## 6H-SiC (space group P63mc), started as P63mc
SevenNet-l3i5 (machine-learned potential) results
energy relative to the R3m structure: -0.15 meV/atom